Calculations on a neutral vacant strontium site (Va_Sr) (site 3 of 3) in Sr5CdO6 (Pmmm, #47) (24 atoms per supercell, pure elements as reference) with PET-OMat-S (machine-learned potential) yield an E_f of 7.36 eV.

With DFT-PBE, we obtain for neutral copper in an interstitial position (Cu_i) in ZnHfSb2 (R3m, #160) (28 atoms per supercell, pure elements as reference) an E_f of -1.12 eV.

Calculations on a neutral vacant indium site (Va_In) in Cu2InGaS4 (I-4, #82) (32 atoms per supercell, pure elements as reference) with MACE-MPA-0 (machine-learned potential) yield an E_f of 2.42 eV.

Calculations on a neutral germanium-on-tin antisite defect (Ge_Sn) (site 2 of 2) in Sn2GeSiO8 (Pmmm, #47) (24 atoms per supercell, pure elements as reference) with SCAN (remark: doubtful: it includes the strain energy of another functional's geometry) yield an E_f of 0.84 eV.

With DFT-PBE, we obtain for a neutral F interstitial in KInS2 (R-3m) (28-atom cell, from the pure elements) an E_f of -1.14 eV.

With PBEsol+D3, we obtain for a neutral vacant potassium site (Va_K) (10-fold site) in K4ZnP2 (R-3m, #166) (28 atoms per supercell, pure elements as reference) (remark: doubtful: it includes the strain energy of another functional's geometry) an E_f of 2.06 eV.

Calculations on neutral interstitial nitrogen (N_i) in HfTiN2 (P4/mmm, #123) (32 atoms per supercell, pure elements as reference) with PET-MAD-S 1.6 (machine-learned potential) yield an E_f of 2.66 eV.

Calculations on neutral oxygen in an interstitial position (O_i) in Sc2In2GaN5 (R3m, #160) (30 atoms per supercell, pure elements as reference) with DFT (LDA) yield an E_f of -0.29 eV.

Calculations on a neutral vacant silicon site (Va_Si) (site 2 of 3) in SiC (C2, #5) (supercell of 30 atoms, under carbon-rich conditions) with DFT-PBEsol yield an E_f of 0.28 eV.

With PET-OMat-S+D3(BJ) (machine-learned potential), we obtain for a neutral vacant nitrogen site (Va_N) (next to 3 Si) in Ge3Si3N8 (R3, #146) (28 atoms per supercell, pure elements as reference) an E_f of 4.83 eV.

Calculations on a neutral gallium-on-aluminum antisite defect (Ga_Al) (site 1 of 3) in GaAl3N4 (Pm, #6) (32 atoms per supercell, pure elements as reference) with DFT-PBEsol yield an E_f of 1.82 eV.

Calculations on a neutral vacant nitrogen site (Va_N) in eta-Hf3N2 (R-3m, #166) (supercell of 35 atoms, under nitrogen-rich conditions) with PET-OMat-S (machine-learned potential) yield an E_f of 3.77 eV.

Calculations on a neutral As vacancy in LiMnAs (P4/nmm) (24-atom cell, from the pure elements) with RPBE (remark: not the ground state; doubtful: it includes the strain energy of another functional's geometry) yield an E_f of 2.37 eV.

Calculations on neutral carbon in an interstitial position (C_i) in fluorite-type LuH2 (supercell of 24 atoms, under lutetium-rich conditions) with PET-OMat-S (machine-learned potential) yield an E_f of 1.47 eV.

Calculations on a neutral vacant copper site (Va_Cu) in Au3Cu (Pm-3m, #221) (supercell of 32 atoms, under gold-rich conditions) with DFT-PBEsol yield an E_f of 0.34 eV.

With DFT-r2SCAN, we obtain for a neutral vacant phosphorus site (Va_P) (site 5 of 7) in InAl6P7 (Cm, #8) (42 atoms per supercell, pure elements as reference) (remark: doubtful: it includes the strain energy of another functional's geometry) an E_f of 4.77 eV.

Calculations on a neutral indium-on-aluminum antisite defect (In_Al) in AlIn3P4 (P-43m, #215) (32 atoms per supercell, pure elements as reference) with DFT-PBEsol yield an E_f of 0.71 eV.

With DFT-PBE, we obtain for neutral interstitial germanium (Ge_i) in Sc2Ge2Te5 (P-3m1, #164) (36 atoms per supercell, pure elements as reference) (remark: doubtful: it includes the strain energy of another functional's geometry) an E_f of 1.32 eV.

With MACE-MPA-0 (machine-learned potential), we obtain for a neutral Be vacancy (next to 1 Se and 3 Te) in Be2Zn3Se2Te3 (Cm) (30-atom cell, from the pure elements) an E_f of 2.03 eV.

Calculations on a neutral Si vacancy in SiO2 (P6322) (36-atom cell, O-rich) with MACE-MPA-0 (machine-learned potential) yield an E_f of 7.14 eV.

Calculations on a neutral O interstitial in rock-salt TiN (Fm-3m) (32-atom cell, Ti-rich) with DFT-r2SCAN (remark: doubtful: it includes the strain energy of another functional's geometry) yield an E_f of 2.81 eV.

Calculations on a neutral As interstitial in InGaAs2 (P3m1) (36-atom cell, from the pure elements) with DFT (LDA) (remark: doubtful: it includes the strain energy of another functional's geometry) yield an E_f of 1.98 eV.

With DFT (LDA), we obtain for a neutral vacant arsenic site (Va_As) (next to 1 Ga and 3 In) in InGa5As2Sb4 (P3m1, #156) (36 atoms per supercell, pure elements as reference) (remark: doubtful) an E_f of 2.13 eV.

With MACE-MPA-0 (machine-learned potential), we obtain for a neutral vacant indium site (Va_In) (site 4 of 5) in In5PAs4 (Cm, #8) (30 atoms per supercell, pure elements as reference) an E_f of 2.59 eV.